## Ba4LaSn3O12 (space group No. 229), Sn-119 Mossbauer data
DFT (r2SCAN) results
tin isomer shift referenced to SnO2 or CaSnO3: 0.21 mm/s
quadrupole splitting (QS) at the Sn site: 1.62 mm/s
V_zz at the Sn nucleus: -19.5 ×10²¹ V/m²
electric field gradient asymmetry η at the tin nucleus: 0.00

## Mn2Co4AlGe (space group R-3m)
DFT (r2SCAN) results
bulk modulus B_0: 204 GPa

## Nd2NiGa12 (space group No. 125)
DFT (r2SCAN) results
N(E_F): 0.23 per eV per atom

## InSn3Se6 (space group No. 11), Sn-119 Mossbauer data
r2SCAN+rVV10 results
⟨δ⟩ relative to CaSnO3 or SnO2: 2.38 mm/s

## Hf4Mn7Ge6 (space group Im-3m)
r2SCAN + SOC results
local orbital moment on Hf for spin quantisation along the a axis: -0.009 Bohr magnetons

## C14H14BrNO (space group No. 2)
r2SCAN+rVV10 shifted to the HSE06 gap results
RI at 589 nm (vibration direction 34° from a): 1.61
principal refractive index at 589 nm (axis inclined 24° to c): 2.06
real part of the refractive index at 589 nm with the electric field 39° off the b axis: 2.55

## Sr2AuZn2 (space group No. 12)
DFT (r2SCAN) results
mean atomic volume: 27.5 Å³ per atom

## SrAg3In2 (space group No. 194)
DFT (r2SCAN) results
V_zz at the Sr nucleus: -1.65 ×10²¹ V/m²
electric field gradient asymmetry η at the strontium nucleus: 0.00
absolute value of eQV_zz/h at the strontium nucleus: 12.1 MHz
highest-frequency Sr NQR line: 2.02 MHz
V_zz at the In nucleus: 7.62 ×10²¹ V/m²
electric field gradient asymmetry η at the indium nucleus: 0.00

## Hf2Ni (space group No. 12)
DFT (r2SCAN) results
spectral width of the hyperbolic regime: 0.00 eV
average imaginary part of the interband relative permittivity (800–2500 nm): 40

## Ba6Te3Se2S (space group No. 12)
r2SCAN+rVV10 results
b-axis hole mass m_h,b: 0.69 m₀
hole mass 23° off [101]: 0.71 m₀
hole mass 18° off [10−1]: 1.1 m₀

## Ga2BiSb (space group No. 122), Sb-121 Mossbauer data
r2SCAN+rVV10 results
Sb isomer shift relative to InSb: 0.52 mm/s
Sb Mössbauer quadrupole coupling constant e²qQ: -0.07 mm/s
V_zz at the Sb nucleus: 0.159 ×10²¹ V/m²
electric field gradient asymmetry η at the antimony nucleus: 0.00

## Ca3N (space group No. 193)
r2SCAN+rVV10 results
CIE L*: 61
colour parameter a*: 35
b*: 24
CIE 1976 a,b chroma: 42

## Ca2IrCu2 (space group No. 15)
DFT (r2SCAN) results
PDOS(E_F) of calcium 3d orbitals per eV per atom of Ca: 0.22
PDOS(E_F) of iridium 5d orbitals per eV per atom of Ir: 0.53
PDOS(E_F) of copper 3d orbitals per eV per atom of Cu: 0.10

## ReO2Cl3 (space group Pnnm)
r2SCAN+rVV10 results
b-axis hole mass m_h,b: 12 m₀
effective hole mass parallel to a: 12 m₀
c-axis hole effective mass: 15 m₀

## CoNiCu (space group P4/nmm)
DFT (r2SCAN) results
ħω_p (intraband, unscreened): 6.61 eV
minimum unscreened plasma energy over polarizations: 6.36 eV
lowest bulk plasmon energy: 11.31 eV
localized surface plasmon resonance quality factor −ε_1/ε_2 at 633 nm: 0.58
fraction of incident sunlight absorbed by an opaque specimen: 28 %
daylight transmittance of a 10 nm film: 22 %

## CsICl6 (space group No. 15)
r2SCAN+rVV10 results
hole mass 3° off [101]: 1.8 m₀
hole mass 3° off [10−1]: 2.7 m₀
b-axis hole mass m_h,b: 4.0 m₀

## Ca2Ir7Al12 (space group No. 174)
DFT (r2SCAN) results
bulk modulus B_0: 143 GPa

## YSc3 (space group No. 194)
DFT (r2SCAN) results
volume-normalized absorption cross section of a small nanosphere in water (400–700 nm): 18 μm²/μm³
volume-normalized absorption cross section of a small nanosphere in water (700–1350 nm): 6.0 μm²/μm³

## Pa2GeS6 (space group Pnnm)
r2SCAN+rVV10 results
mean atomic volume: 25.4 Å³ per atom

## La6SnBi (space group No. 123)
DFT (r2SCAN) results
mean atoms-in-molecules (AIM) charge on La: 0.59 e
mean atoms-in-molecules (AIM) charge on Sn: -1.87 e
mean atoms-in-molecules (AIM) charge on Bi: -1.69 e

## Tl2Cu2TeO6 (space group No. 12)
r2SCAN shifted to the HSE06 gap results
principal refractive index at 589 nm (axis inclined 11° to c): 2.35
RI at 589 nm (vibration direction 12° from a): 2.44
RI at 589 nm (along b): 2.61

## CoNiZnAl (space group P4mm)
DFT (r2SCAN) results
stiffness coefficient c11: 227 GPa
stiffness coefficient c12: 135 GPa
stiffness coefficient c13: 125 GPa
stiffness coefficient c33: 208 GPa
stiffness coefficient c44: 137 GPa
stiffness coefficient c66: 138 GPa

## Mg3NiAu4 (space group No. 123)
DFT (r2SCAN) results
Ni 3d orbital occupancy per atom: 9.0
centre of gravity of the occupied Ni 3d states with respect to the Fermi energy: -0.96 eV
Au 5d orbital occupancy per atom: 9.8
centre of gravity of the occupied Au 5d states with respect to the Fermi energy: -5.00 eV

## BiIn2Te3 (space group No. 71)
r2SCAN+rVV10 results
N(E_F) with SOC: 0.48 per eV per atom